crystal  symmetry  system  theory  result
cinnabar cadmium telluride  No. 152  (10-10) surface, 5.2 Å thick film  MACE-MPA-0 (machine-learned potential)  surface energy 0.04 J/m²
GeTiO3  No. 148  -  rev-vdW-DF2  calculated smallest direct gap 1.427 eV